First-principles data

Ru(0001) (clean surface), C atom (in C2H6NSi; bonded to 3 H and N; one of 2 alike) of reacted SiH3(NMe2) (split into C2H6NSi (on Ru) and 3 × H (on Ru)), coverage 0.99 per nm² / r2SCAN on r2SCAN+rVV10 geometries (remark: other products may be lower) / ground-state Bader charge of C: 0.32 e
hydroxylated monoclinic HfO2(-111), with 2.3 terminal OH and 2.3 bridging OH per nm², C atom (bonded to 2 O, and to O and Hf of the surface) of intact adsorbed CO2, coverage 0.76 per nm² / r2SCAN on r2SCAN+rVV10 geometries (remark: at best metastable, as a reacted form is lower) / ground-state Bader charge of C: 2.28 e
monoclinic gallium oxide, oxygen-site carbon, charge +4, on the O site with 3 Ga at 1.84 to 1.94 Å, atom: C with 3 O at 1.28 to 1.30 Å, part of the defect / r²SCAN / ground-state Bader charge of C: 2.32 e
CoSi₂(111) (bare, Si-Co-Si termination), C atom (bonded to 3 H and Si; one of 2 alike) of intact adsorbed SiMe2(NMe2)2, coverage 0.91 per nm² / r2SCAN on r2SCAN+rVV10 geometries / ground-state Bader charge of C: -0.78 e / max–min spread in initial-state C 1s chemical shifts among like atoms: 0.34 eV
clean TiN(100) surface, C atom (bonded to 3 H and Si; one of 3 alike) of intact adsorbed SiMe3Cl, coverage 0.86 per nm² / r2SCAN on r2SCAN+rVV10 geometries (remark: at best metastable, as a reacted form is lower; the hole is probably overscreened in this small cell) / Bader charge of C with the core hole (hole charge included): -1.51 e / increase in the adsorbate's Bader electron population with the core hole (an overestimate of the charge transfer): 0.55
OH-terminated m-ZrO₂(-111) (4.5 bridging OH nm⁻²), C atom (bonded to H and 2 C; one of 5 alike) of intact adsorbed aniline, coverage 0.75 per nm² / r2SCAN on r2SCAN+rVV10 geometries (remark: a bond of the surface opens) / ground-state Bader charge of C: 0.07 e / Bader charge of C with the core hole (hole charge included): -1.25 e / increase in the adsorbate's Bader electron population with the core hole (an overestimate of the charge transfer): 0.14 / max–min spread in initial-state C 1s chemical shifts among like atoms: 0.25 eV
gaseous diethoxy(methyl)silane (SiHMe(OEt)2), C atom (bonded to 3 H and Si), isolated molecule / r2SCAN on r2SCAN+rVV10 geometries / ground-state Bader charge of C: -0.77 e / Bader charge of C with the core hole (hole charge included): -1.41 e
Ir(111) (clean surface), C atom (bonded to 3 H and N; one of 8 alike) of intact adsorbed Sn(NMe2)4, coverage 0.98 per nm² / r2SCAN on r2SCAN+rVV10 geometries (remark: partly dissociated, with a bond stretched by over 18%; at best metastable, as a reacted form is lower) / ground-state Bader charge of C: 0.36 e / max–min spread in initial-state C 1s chemical shifts among like atoms: 0.44 eV
H-terminated Si(100)-(2×1) (one H per dimer atom), C atom (in C2H4O2; bonded to 3 H and C) of reacted acetic acid (inserted into a surface Si-Si bond), coverage 0.85 per nm² / r2SCAN on r2SCAN+rVV10 geometries (remark: other products may be lower) / ground-state Bader charge of C: 0.00 e / Bader charge of C with the core hole (hole charge included): -1.09 e / increase in the adsorbate's Bader electron population with the core hole (an overestimate of the charge transfer): 0.22
bare C54-phase TiSi₂(001), C atom (in CO; bonded to O, and to 2 Si and Ti of the surface) of reacted CoCp(CO)2 (split into C5H5Co (on Si and Ti), CO (on Ti) and CO (on Si and Ti)), coverage 0.64 per nm² / r2SCAN on r2SCAN+rVV10 geometries (remark: the thin slab distorts; the surface is metastable, as it has a lower form; other products may be lower) / ground-state Bader charge of C: -0.70 e / Bader charge of C with the core hole (hole charge included): -1.10 e / increase in the adsorbate's Bader electron population with the core hole (an overestimate of the charge transfer): 0.97
Mo(110) with one threefold-site O atom per two top-layer Mo atoms (2×1 periodicity), C atom (bonded to 3 H and In; C-In 2.18 Å; one of 2 alike) of intact adsorbed InMe3, coverage 0.89 per nm² / r2SCAN on r2SCAN+rVV10 geometries (remark: at best metastable, as a reacted form is lower) / ground-state Bader charge of C: -0.39 e / Bader charge of C with the core hole (hole charge included): -1.21 e / increase in the adsorbate's Bader electron population with the core hole (an overestimate of the charge transfer): 0.25
Ta(110) (clean surface), C atom (in C8H10O2Ru; bonded to 3 H and C; one of 2 alike) of the adsorbed product of the step Ru(dmbd)(CO)3 → Ru(dmbd)(CO)2* + CO* (dmbd = 2,3-dimethylbutadiene), coverage 0.81 per nm² / r2SCAN on r2SCAN+rVV10 geometries (remark: the product may have lower forms) / ground-state Bader charge of C: 0.00 e
amorphous Al2O3 with 7.2 F per nm², C atom (bonded to 3 H and In, and to Al of the surface) of intact adsorbed InMe3, coverage 0.90 per nm² / r2SCAN on r2SCAN+rVV10 geometries (remark: one small patch, and a learned potential made the glass; the surface is metastable, as it has a lower form; at best metastable, as a reacted form is lower; a bond of the surface opens) / ground-state Bader charge of C: -0.72 e / Bader charge of C with the core hole (hole charge included): -1.38 e / increase in the adsorbate's Bader electron population with the core hole (an overestimate of the charge transfer): 0.14
non-crystalline SiO₂ carrying 4.1 Si-CH₃ terminations per nm² of surface, C atom (in a molecule with no bond to the surface; bonded to 2 H, C and Si) of intact adsorbed (3-aminopropyl)triethoxysilane, coverage 0.69 per nm² / r2SCAN on r2SCAN+rVV10 geometries (remark: one small patch, and a learned potential made the glass) / ground-state Bader charge of C: -0.73 e / Bader charge of C with the core hole (hole charge included): -1.39 e / increase in the adsorbate's Bader electron population with the core hole (an overestimate of the charge transfer): 0.06
diamond-cubic Ge (Fd-3m), interstitial C, at the measured lattice, charge 0, atom: C with 3 Ge at 1.85 to 1.92 Å, part of the defect / r²SCAN (remark: the ground state's spin is unsure) / ground-state Bader charge of C: -1.36 e
clean RuAl(110) surface, C atom (in C2H5; bonded to 2 H and C, and to 2 Ru of the surface) of reacted ZnEt2 (split into C2H5Zn (on Ru) and C2H5 (on Ru)), coverage 1.00 per nm² / r2SCAN on r2SCAN+rVV10 geometries (remark: other products may be lower) / ground-state Bader charge of C: -0.38 e / Bader charge of C with the core hole (hole charge included): -1.19 e / increase in the adsorbate's Bader electron population with the core hole (an overestimate of the charge transfer): 0.75
clean rutile-TiO₂(110) slab, C atom (in C3H9Si; bonded to 3 H and Si; C-Si 1.87 Å) of the adsorbed product of the step SiMe3(NMe2) → SiMe3* + NMe2*, coverage 0.87 per nm² / r2SCAN on r2SCAN+rVV10 geometries (remark: the product may have lower forms) / ground-state Bader charge of C: -0.73 e / Bader charge of C with the core hole (hole charge included): -1.38 e / increase in the adsorbate's Bader electron population with the core hole (an overestimate of the charge transfer): 0.10
trinickel aluminide (Ni₃Al) (Pm-3m), carbon interstitial migration, at the highest saddle for diffusion in three dimensions, C next to 4 Ni and 2 Al / r²SCAN (remark: run without spin, though r2SCAN would give the crystal moments) / C Bader charge: -1.24 e / carbon atomic volume V from Bader partitioning: 9.5 Å^3
hydroxylated (0001) slab of wurtzite ZnO (bridging OH: 5.6 nm⁻²), C atom (bonded to N and 2 C) of intact adsorbed aniline, coverage 0.92 per nm² / r2SCAN on r2SCAN+rVV10 geometries (remark: the slab has an unscreened polarization field; a bond of the surface opens) / ground-state Bader charge of C: 0.35 e / Bader charge of C with the core hole (hole charge included): -0.83 e / increase in the adsorbate's Bader electron population with the core hole (an overestimate of the charge transfer): 0.21
clean NiSi(010) surface (indexed in Pnma with b as the shortest axis), C atom (bonded to O and S, and to Si of the surface) of intact adsorbed COS, coverage 0.89 per nm² / r2SCAN on r2SCAN+rVV10 geometries (remark: the thin slab distorts; the surface is metastable, as it has a lower form) / ground-state Bader charge of C: 0.00 e / Bader charge of C with the core hole (hole charge included): -0.75 e / increase in the adsorbate's Bader electron population with the core hole (an overestimate of the charge transfer): 1.10
gaseous (cyclopentadienyl)trimethoxotitanium (TiCp(OMe)3), C atom (bonded to H, 2 C and Ti; one of 5 alike), isolated molecule / r2SCAN on r2SCAN+rVV10 geometries / ground-state Bader charge of C: -0.16 e / Bader charge of C with the core hole (hole charge included): -1.28 e
clean GaAs(110) surface, C atom (bonded to H, N and C; one of 2 alike) of intact adsorbed pyridine, coverage 0.74 per nm² / r2SCAN on r2SCAN+rVV10 geometries / ground-state Bader charge of C: 0.52 e
gaseous (hexafluoroacetylacetonato)(vinyltrimethylsilane)copper (Cu(hfac)(vtms)), C atom (bonded to O and 2 C; one of 2 alike), isolated molecule / r2SCAN on r2SCAN+rVV10 geometries / ground-state Bader charge of C: 0.88 e / Bader charge of C with the core hole (hole charge included): -0.26 e
gaseous methylhydrazine (MeNHNH2), C atom (bonded to 3 H and N), isolated molecule / r2SCAN on r2SCAN+rVV10 geometries / ground-state Bader charge of C: 0.37 e / Bader charge of C with the core hole (hole charge included): -0.75 e